formula	space group	system	functional	result	measured
NbSi8Ti2Zr	Cm	As_Si defect (site 3 of 6), 1 in every 32 substituted	PBEsol	a-axis lattice constant 7.126 Å; b lattice parameter 7.188 Å; c lattice constant 7.136 Å; average of the 6 shortest interatomic distances from the doping site 2.556 Å; relative change in volume per atom 0.533 %	-
vanadyl molybdate	P4/n	-	r²SCAN	a-axis lattice constant 6.588 Å; c lattice constant 4.245 Å	a = 6.608, c = 4.265 Å
Y2ScInN4	R-3m	-	PBE	a-axis lattice constant 3.389 Å; c lattice constant 32.54 Å	-
CaAg	-	(001) film, about 14 Å thick	PBEsol	a-axis lattice constant 4.044 Å; b lattice parameter 11.13 Å; mean NN distance 2.947 Å; z_max − z_min of the atomic positions 11.41 Å	-